Task: estimate the r²SCAN result for Heusler Cu2GaSc (space group Fm-3m).
Answer: formation energy -0.4 eV atom⁻¹

Q: What does PBE give for HfRe2 (space group Fd-3m)?
A: The V/N is 17 Å^3/atom.

Q: What does r²SCAN give for CrO6RuSr2 (space group P4/mbm)?
A: The formation energy is -2.4 eV atom⁻¹.

Task: estimate the HSE06 result for magnesium fluosilicate (space group P312).
Answer: V/N 10 Å^3/atom

Q: What does r²SCAN give for Cr2Se6V3 (space group R-3)?
A: The V/N is 19 Å^3/atom.

Q: What does r2SCAN0 give for Cs2F6KSc (space group Fm-3m)?
A: The computed smallest valence-to-conduction band separation at the same k-point is 10.51 eV, the density is 4.03 g cm⁻³ and the E_compound − E_competing phases is -40 meV atom⁻¹.

Task: estimate the r²SCAN result for Al10Ba7 (space group R-3m).
Answer: density 3.91 g cm⁻³ and cohesive energy 3.25 eV atom⁻¹

Q: What does PBE give for AlBaLiO4Sr (space group Cmc21)?
A: The formation energy is -2.6 eV atom⁻¹.

Task: estimate the r2SCAN+rVV10 result for Cs2HgPb (space group P63/mmc).
Answer: computed energy band gap 0.0 eV

Q: What does r2SCAN+rVV10 give for NbOBr2Cl (space group C2)?
A: The density is 4.01 g cm⁻³, the E_compound − E_competing phases is -1 meV atom⁻¹ and the cohesive energy is 4.48 eV atom⁻¹.

Q: What does r²SCAN give for O8Re3W (space group P2)?
A: The net magnetic moment μ is 0.1 μB per atom.

Q: What does r²SCAN give for B2BaC4 (space group Ama2)?
A: The formation energy is -0.3 eV atom⁻¹.

Q: What does r²SCAN give for BrLi3S (space group R3c)?
A: The formation energy is -1.5 eV atom⁻¹.

Q: What does r²SCAN give for HgAu2Ti4N3 (space group R-3m)?
A: The net magnetic moment μ is 0.0 μB per atom.

Q: What does PBE give for InTa5 (space group P4/mmm)?
A: The density is 15.01 g cm⁻³, the cohesive energy is 7.12 eV atom⁻¹ and the density of states at the Fermi level is 0.80 per eV per atom.

Q: What does r²SCAN give for Fe2GeMn2N5 (space group C2)?
A: The net magnetic moment μ is 0.0 μB per atom.